Computed values

| Formula | Method | Remark | Result |
|---|---|---|---|
| a-Si0.85B0.15O0.2N1.15 | r²SCAN+rVV10 | a learned potential made the glass | density 2.901 g/cm³; Young's modulus 222 GPa; mean coordination of the cations 3.88; mean bond length 1.698 Å; formation energy -1.27 eV/atom |
| a-TiO2–TeO2 (13 mol% TiO2, 87 mol% TeO2) | r²SCAN+rVV10 | a learned potential made the glass | density 5.417 g/cm³; Young's modulus 47.8 GPa; mean coordination of the cations 4.32; mean bond length 1.961 Å; formation energy -1.37 eV/atom |
| amorphous Fe67B16Si12Ta5 | r2SCAN meta-GGA | a learned potential made the glass | density 7.752 g/cm³; mean coordination 12.0; mean bond length 2.506 Å; formation energy -0.0536 eV/atom |
| a-La2O3–Al2O3–ZrO2–HfO2 (39.7 mol% La2O3, 19 mol% Al2O3, 31.7 mol% ZrO2, 9.5 mol% HfO2) | r²SCAN+rVV10 | a learned potential made the glass | density 5.658 g/cm³; Young's modulus 93.3 GPa; mean coordination of the cations 6.10; mean bond length 2.283 Å; formation energy -3.62 eV/atom |
| Fe63Ta18B19 metallic glass (at.%) | r2SCAN meta-GGA | a learned potential made the glass | density 9.913 g/cm³; mean coordination 12.1; mean bond length 2.555 Å; formation energy 0.0214 eV/atom |
| a-Al2O3–GeO2–Nb2O5 (64.3 mol% Al2O3, 26.1 mol% GeO2, 9.6 mol% Nb2O5) | r²SCAN+rVV10 | a learned potential made the glass | density 3.683 g/cm³; Young's modulus 142 GPa; mean coordination of the cations 4.78; mean bond length 1.838 Å; formation energy -2.92 eV/atom |
| a-ZrO2–WO3 (65 mol% ZrO2, 35 mol% WO3) | r²SCAN+rVV10 | a learned potential made the glass | density 5.753 g/cm³; Young's modulus 86.0 GPa; mean coordination of the cations 5.96; mean bond length 2.042 Å; formation energy -3.05 eV/atom |
| amorphous Ge18Sb15Te51Se16 | r²SCAN+rVV10 | a learned potential made the glass | density 5.390 g/cm³; Young's modulus 20.8 GPa; mean coordination 2.62; mean bond length 2.692 Å; formation energy -0.0172 eV/atom |
| amorphous Si75Ba25 oxynitride with 36% N | r²SCAN+rVV10 | a learned potential made the glass | density 3.569 g/cm³; Young's modulus 88.7 GPa; mean coordination of the cations 4.93; mean bond length 2.153 Å; formation energy -2.35 eV/atom |
| a-Ge39Si17Se44 (at.%) | r²SCAN+rVV10 | a learned potential made the glass | density 4.269 g/cm³; Young's modulus 35.4 GPa; mean coordination 3.12; mean bond length 2.421 Å; formation energy -0.127 eV/atom |
| a-Ge17Sb45Se38 (at.%) | r²SCAN+rVV10 | a learned potential made the glass | density 5.417 g/cm³; Young's modulus 27.3 GPa; mean coordination 2.88; mean bond length 2.669 Å; formation energy -0.0552 eV/atom |
| a-Sn6Sb60Te29Se5 (at.%) | r²SCAN+rVV10 | a learned potential made the glass | density 6.070 g/cm³; Young's modulus 28.1 GPa; mean coordination 2.90; mean bond length 2.904 Å; formation energy 0.0310 eV/atom |
| a-Ge10As22Sb10Te58 (at.%) | r²SCAN+rVV10 | a learned potential made the glass | density 5.526 g/cm³; Young's modulus 21.8 GPa; mean coordination 2.62; mean bond length 2.706 Å; formation energy 0.0671 eV/atom |
| a-HfO2–Al2O3–La2O3–ZrO2 (50 mol% HfO2, 12.5 mol% Al2O3, 12.5 mol% La2O3, 25 mol% ZrO2) | r²SCAN+rVV10 | a learned potential made the glass | density 6.957 g/cm³; Young's modulus 130 GPa; mean coordination of the cations 6.26; mean bond length 2.166 Å; formation energy -3.64 eV/atom |
| amorphous Al71Si22Hf7 oxynitride with 23% N | r²SCAN+rVV10 | a learned potential made the glass | density 3.570 g/cm³; Young's modulus 149 GPa; mean coordination of the cations 4.42; mean bond length 1.825 Å; formation energy -2.70 eV/atom |
| a-Ga2O3-In2O3 (molar ratio 55:45) | r²SCAN+rVV10 | a learned potential made the glass | density 6.044 g/cm³; Young's modulus 107 GPa; mean coordination of the cations 5.06; mean bond length 2.023 Å; formation energy -1.90 eV/atom |
| a-HfO2–La2O3 (92.5 mol% HfO2, 7.5 mol% La2O3) | r²SCAN+rVV10 | a learned potential made the glass | density 8.985 g/cm³; Young's modulus 141 GPa; mean coordination of the cations 6.53; mean bond length 2.167 Å; formation energy -3.76 eV/atom |
| melt-quenched amorphous Si-Mg-O-N (cation ratio Si:Mg = 91:9, N/(N+O) = 0.77) | r²SCAN+rVV10 | a learned potential made the glass | density 2.965 g/cm³; Young's modulus 218 GPa; mean coordination of the cations 4.10; mean bond length 1.766 Å; formation energy -1.46 eV/atom |
| a-As17P8Se75 (at.%) | r²SCAN+rVV10 | a learned potential made the glass | density 4.228 g/cm³; Young's modulus 14.8 GPa; mean coordination 2.27; mean bond length 2.373 Å; formation energy 0.0186 eV/atom |
| amorphous Hf61Zr23Mg16 oxynitride with 9% N | r²SCAN+rVV10 | a learned potential made the glass | density 7.797 g/cm³; Young's modulus 151 GPa; mean coordination of the cations 6.00; mean bond length 2.105 Å; formation energy -3.42 eV/atom |
| a-Ge5Te82Se13 (at.%) | r²SCAN+rVV10 | a learned potential made the glass | density 5.519 g/cm³; Young's modulus 19.0 GPa; mean coordination 2.30; mean bond length 2.752 Å; formation energy 0.0884 eV/atom |
| W51Y20Al17Ta12 metallic glass (at.%) | r2SCAN meta-GGA | a learned potential made the glass | density 11.81 g/cm³; mean coordination 12.3; mean bond length 3.005 Å; formation energy 0.243 eV/atom |
| a-SnO2–Ga2O3–ZnO (68.6 mol% SnO2, 14.3 mol% Ga2O3, 17.1 mol% ZnO) | r²SCAN+rVV10 | a learned potential made the glass | density 6.248 g/cm³; Young's modulus 121 GPa; mean coordination of the cations 5.48; mean bond length 2.030 Å; formation energy -1.79 eV/atom |
| a-Ga11Ge8S81 (at.%) | a learned potential | - | density 2.388 g/cm³; number density 36.46 atoms/nm³; mean coordination 2.42 |